{"formula": "Rb4SnS4", "sg": "P-43m", "xc": "DFT-PBE", "Hill shear modulus [GPa]": 6.33, "Young's modulus (Voigt–Reuss–Hill average) [GPa]": 16.41, "stiffness matrix element C11 [GPa]": 24.82, "stiffness matrix element C12 [GPa]": 7.70, "stiffness matrix element C44 [GPa]": 5.17}
{"formula": "monoclinic IrMn2Ni", "sg": "C2/m, No. 12", "xc": "SevenNet-0 (machine-learned potential)", "Hill shear modulus [GPa]": 71.53, "Young's modulus (Voigt–Reuss–Hill average) [GPa]": 200.6, "highest Gamma-point phonon wavenumber of the calculated cell [cm^-1]": 302.1, "νH": 0.403, "speed of sound (longitudinal, polycrystalline) [km s⁻¹]": 5.818, "aggregate shear-wave velocity VS [km s⁻¹]": 2.350}
{"formula": "PtNiCuAl3", "sg": "P3m1", "xc": "MACE-MPA-0 (machine-learned potential)", "Hill shear modulus [GPa]": 34.17, "Young's modulus (Voigt–Reuss–Hill average) [GPa]": 95.66, "stiffness matrix element C11 [GPa]": 242.3, "stiffness matrix element C12 [GPa]": 128.7, "stiffness matrix element C13 [GPa]": 103.6, "stiffness matrix element C33 [GPa]": 276.2}
{"formula": "orthorhombic Cd3SeTe2", "sg": "Imm2, No. 44", "case": "on the lattice of Hg3SeTe2", "xc": "DFT-PBE", "Hill shear modulus [GPa]": 13.95, "Young's modulus (Voigt–Reuss–Hill average) [GPa]": 36.86, "νH": 0.321, "speed of sound (longitudinal, polycrystalline) [km s⁻¹]": 3.146, "aggregate shear-wave velocity VS [km s⁻¹]": 1.616}
{"formula": "Co2PtMn", "sg": "Pmmm", "xc": "SevenNet-0 (machine-learned potential)", "remark": "not the ground state; doubtful: it relaxed to a cell whose proportions differ from the given one's by over 8%", "Hill shear modulus [GPa]": 62.00, "Young's modulus (Voigt–Reuss–Hill average) [GPa]": 170.3, "νH": 0.373, "speed of sound (longitudinal, polycrystalline) [km s⁻¹]": 4.912, "aggregate shear-wave velocity VS [km s⁻¹]": 2.209, "Debye temperature derived from elastic moduli [K]": 323.8}
{"formula": "orthorhombic GeNi3Si2", "sg": "Pmm2, No. 25", "xc": "MACE-MPA-0 (machine-learned potential)", "Hill shear modulus [GPa]": 63.24, "Young's modulus (Voigt–Reuss–Hill average) [GPa]": 168.5, "stiffness matrix element C11 [GPa]": 186.0, "stiffness matrix element C12 [GPa]": 152.6, "stiffness matrix element C13 [GPa]": 119.3, "stiffness matrix element C33 [GPa]": 403.0}
{"formula": "orthorhombic Hf2N4Sn", "sg": "Imma, No. 74", "xc": "PET-MAD-S 1.6 (machine-learned potential)", "Hill shear modulus [GPa]": 92.31, "Young's modulus (Voigt–Reuss–Hill average) [GPa]": 240.1, "νH": 0.301, "speed of sound (longitudinal, polycrystalline) [km s⁻¹]": 5.803, "aggregate shear-wave velocity VS [km s⁻¹]": 3.098, "Debye temperature derived from elastic moduli [K]": 436.9}
{"formula": "rhombohedral Co7Mo3W3", "sg": "R3m, No. 160", "xc": "PET-OMat-S (machine-learned potential)", "Hill shear modulus [GPa]": 118.4, "Young's modulus (Voigt–Reuss–Hill average) [GPa]": 304.2, "stiffness matrix element C11 [GPa]": 418.8, "stiffness matrix element C12 [GPa]": 162.0, "stiffness matrix element C13 [GPa]": 129.2, "stiffness matrix element C33 [GPa]": 444.4}
{"formula": "rhombohedral magnesium tin nitride", "sg": "R3m, No. 160", "xc": "AM05", "Hill shear modulus [GPa]": 51.37, "Young's modulus (Voigt–Reuss–Hill average) [GPa]": 133.9, "stiffness matrix element C11 [GPa]": 209.3, "stiffness matrix element C12 [GPa]": 85.77, "stiffness matrix element C13 [GPa]": 53.84, "stiffness matrix element C33 [GPa]": 215.2}
{"formula": "rhombohedral magnesium germanium nitride", "sg": "R3m, No. 160", "xc": "DFT (LDA)", "Hill shear modulus [GPa]": 74.49, "Young's modulus (Voigt–Reuss–Hill average) [GPa]": 191.5, "stiffness matrix element C11 [GPa]": 280.2, "stiffness matrix element C12 [GPa]": 99.59, "stiffness matrix element C13 [GPa]": 64.61}
{"formula": "CdI2-type hafnium disulphide", "xc": "DFT (LDA)", "Hill shear modulus [GPa]": 33.01, "Young's modulus (Voigt–Reuss–Hill average) [GPa]": 79.43, "stiffness matrix element C11 [GPa]": 159.3, "stiffness matrix element C12 [GPa]": 31.34, "stiffness matrix element C13 [GPa]": 9.40}
{"formula": "cubic LiO8RbTi4", "sg": "F-43m, No. 216", "xc": "MACE-MPA-0 (machine-learned potential)", "Hill shear modulus [GPa]": 25.70, "Young's modulus (Voigt–Reuss–Hill average) [GPa]": 72.51, "stiffness matrix element C11 [GPa]": 158.1, "stiffness matrix element C12 [GPa]": 124.0, "stiffness matrix element C44 [GPa]": 33.88}
{"formula": "trigonal Ba3O9Pb2Zr", "sg": "P-3m1, No. 164", "xc": "DFT (r2SCAN)", "Hill shear modulus [GPa]": 79.79, "Young's modulus (Voigt–Reuss–Hill average) [GPa]": 200.5, "stiffness matrix element C11 [GPa]": 241.1, "stiffness matrix element C12 [GPa]": 82.70, "stiffness matrix element C13 [GPa]": 87.97}
{"formula": "SnGe3", "sg": "P-4m2", "xc": "GFN1-xTB (tight binding)", "Hill shear modulus [GPa]": 26.81, "Young's modulus (Voigt–Reuss–Hill average) [GPa]": 71.19, "stiffness matrix element C11 [GPa]": 106.2, "stiffness matrix element C12 [GPa]": 45.55, "stiffness matrix element C13 [GPa]": 55.82, "stiffness matrix element C33 [GPa]": 93.40}
{"formula": "trigonal GaInSb2", "sg": "P3m1, No. 156", "xc": "PET-MAD-S 1.6 (machine-learned potential)", "Hill shear modulus [GPa]": 24.60, "Young's modulus (Voigt–Reuss–Hill average) [GPa]": 62.29, "stiffness matrix element C11 [GPa]": 79.41, "stiffness matrix element C12 [GPa]": 29.86, "stiffness matrix element C13 [GPa]": 21.33, "stiffness matrix element C33 [GPa]": 95.36}
{"formula": "Ga2AlSb3", "sg": "P3m1", "xc": "DFT-PBEsol", "Hill shear modulus [GPa]": 30.34, "Young's modulus (Voigt–Reuss–Hill average) [GPa]": 76.35, "stiffness matrix element C11 [GPa]": 98.70, "stiffness matrix element C12 [GPa]": 33.50, "stiffness matrix element C13 [GPa]": 26.28}
{"formula": "TiTaO4", "sg": "I-4m2", "xc": "CHGNet 0.3.0 (machine-learned potential)", "Hill shear modulus [GPa]": 22.17, "Young's modulus (Voigt–Reuss–Hill average) [GPa]": 62.42, "stiffness matrix element C11 [GPa]": 268.0, "stiffness matrix element C12 [GPa]": 121.1, "stiffness matrix element C13 [GPa]": 92.77, "stiffness matrix element C33 [GPa]": 88.52}
{"formula": "monoclinic N7Nb5TaTi", "sg": "Cm, No. 8", "xc": "MACE-MPA-0 (machine-learned potential)", "Hill shear modulus [GPa]": 79.17, "Young's modulus (Voigt–Reuss–Hill average) [GPa]": 217.9, "νH": 0.376, "speed of sound (longitudinal, polycrystalline) [km s⁻¹]": 6.767, "aggregate shear-wave velocity VS [km s⁻¹]": 3.018, "Debye temperature derived from elastic moduli [K]": 458.6}
{"formula": "cubic AlBLa3", "sg": "Pm-3m, No. 221", "case": "on the lattice of La3AlC", "xc": "PET-OMat-S (machine-learned potential)", "Hill shear modulus [GPa]": 17.58, "Young's modulus (Voigt–Reuss–Hill average) [GPa]": 47.43, "stiffness matrix element C11 [GPa]": 75.49, "stiffness matrix element C12 [GPa]": 40.87, "stiffness matrix element C44 [GPa]": 17.75, "νH": 0.349}
{"formula": "monoclinic Al7CuMo2Ta", "sg": "Cm, No. 8", "xc": "PET-OMAD-S (machine-learned potential)", "Hill shear modulus [GPa]": 86.72, "Young's modulus (Voigt–Reuss–Hill average) [GPa]": 216.3}
{"formula": "tetragonal Ga2PSb", "sg": "P-4m2, No. 115", "xc": "PET-OMat-S (machine-learned potential)", "Hill shear modulus [GPa]": 36.27, "Young's modulus (Voigt–Reuss–Hill average) [GPa]": 89.46, "stiffness matrix element C11 [GPa]": 115.5, "stiffness matrix element C12 [GPa]": 17.14, "stiffness matrix element C13 [GPa]": 36.80, "stiffness matrix element C33 [GPa]": 90.55}
{"formula": "rhombohedral Al3O6V", "sg": "R3, No. 146", "xc": "MACE-MPA-0 (machine-learned potential)", "Hill shear modulus [GPa]": 110.5, "Young's modulus (Voigt–Reuss–Hill average) [GPa]": 283.8, "stiffness matrix element C11 [GPa]": 393.9, "stiffness matrix element C12 [GPa]": 168.2, "stiffness matrix element C13 [GPa]": 125.2, "stiffness matrix element C33 [GPa]": 354.3}
{"formula": "trigonal Hg5S7SeZn3", "sg": "P3m1, No. 156", "xc": "PET-OMat-S (machine-learned potential)", "Hill shear modulus [GPa]": 19.28, "Young's modulus (Voigt–Reuss–Hill average) [GPa]": 51.54, "stiffness matrix element C11 [GPa]": 72.81, "stiffness matrix element C12 [GPa]": 38.54, "stiffness matrix element C13 [GPa]": 38.15, "stiffness matrix element C33 [GPa]": 102.0}
{"formula": "cubic MnSiV2", "sg": "Fm-3m, No. 225", "xc": "MACE-MPA-0 (machine-learned potential)", "Hill shear modulus [GPa]": 20.42, "Young's modulus (Voigt–Reuss–Hill average) [GPa]": 58.99, "stiffness matrix element C11 [GPa]": 188.4, "stiffness matrix element C12 [GPa]": 170.8, "stiffness matrix element C44 [GPa]": 35.46, "νH": 0.444}
{"formula": "tetragonal CGeS4", "sg": "I-4, No. 82", "xc": "MACE-MPA-0 (machine-learned potential)", "Hill shear modulus [GPa]": 15.59, "Young's modulus (Voigt–Reuss–Hill average) [GPa]": 40.11, "stiffness matrix element C11 [GPa]": 54.09, "stiffness matrix element C12 [GPa]": 10.35, "stiffness matrix element C13 [GPa]": 26.75, "stiffness matrix element C33 [GPa]": 47.08}
{"formula": "rhombohedral Al2SSe", "sg": "R3m, No. 160", "xc": "SevenNet-l3i5+D3(BJ) (machine-learned potential)", "Hill shear modulus [GPa]": 11.15, "Young's modulus (Voigt–Reuss–Hill average) [GPa]": 28.72, "stiffness matrix element C11 [GPa]": 96.23, "stiffness matrix element C12 [GPa]": 33.11, "stiffness matrix element C13 [GPa]": 1.67, "stiffness matrix element C33 [GPa]": 16.66}
{"formula": "rhombohedral AuNiSn2", "sg": "R3, No. 146", "xc": "PET-OMat-S (machine-learned potential)", "Hill shear modulus [GPa]": 23.96, "Young's modulus (Voigt–Reuss–Hill average) [GPa]": 66.14, "stiffness matrix element C11 [GPa]": 112.5, "stiffness matrix element C12 [GPa]": 83.24, "stiffness matrix element C13 [GPa]": 70.89, "stiffness matrix element C33 [GPa]": 157.7}
{"formula": "tetragonal AuGaTe2", "sg": "P4/mmm, No. 123", "case": "P4/mmm order with 50% unlike pairs", "xc": "SevenNet-l3i5 (machine-learned potential)", "Hill shear modulus [GPa]": 20.11, "Young's modulus (Voigt–Reuss–Hill average) [GPa]": 54.00, "highest Gamma-point phonon wavenumber of the calculated cell [cm^-1]": 122.5, "relative energy vs. P4/nmm ordering [meV atom⁻¹]": -2.005}
{"formula": "tetragonal Fe2Ni3Pt3", "sg": "P-4m2, No. 115", "xc": "EAM (force field)", "Hill shear modulus [GPa]": 53.05, "Young's modulus (Voigt–Reuss–Hill average) [GPa]": 145.9, "stiffness matrix element C11 [GPa]": 229.8, "stiffness matrix element C12 [GPa]": 178.6, "stiffness matrix element C13 [GPa]": 177.4, "stiffness matrix element C33 [GPa]": 230.4}
{"formula": "CdSiMoO6", "sg": "P312", "xc": "BLYP", "Hill shear modulus [GPa]": 46.16, "Young's modulus (Voigt–Reuss–Hill average) [GPa]": 122.5, "stiffness matrix element C11 [GPa]": 255.8, "stiffness matrix element C12 [GPa]": 141.2, "stiffness matrix element C13 [GPa]": 60.72}
{"formula": "tetragonal O6PbSn2Zr", "sg": "P4/mmm, No. 123", "xc": "SevenNet-l3i5 (machine-learned potential)", "Hill shear modulus [GPa]": 51.38, "Young's modulus (Voigt–Reuss–Hill average) [GPa]": 137.2, "stiffness matrix element C11 [GPa]": 208.8, "stiffness matrix element C12 [GPa]": 129.7, "stiffness matrix element C13 [GPa]": 84.54, "stiffness matrix element C33 [GPa]": 236.9}
{"formula": "trigonal CdMgO4Zn2", "sg": "P3m1, No. 156", "xc": "MACE-MPA-0 (machine-learned potential)", "Hill shear modulus [GPa]": 30.65, "Young's modulus (Voigt–Reuss–Hill average) [GPa]": 84.05, "stiffness matrix element C11 [GPa]": 150.0, "stiffness matrix element C12 [GPa]": 85.45, "stiffness matrix element C13 [GPa]": 83.59, "stiffness matrix element C33 [GPa]": 172.8}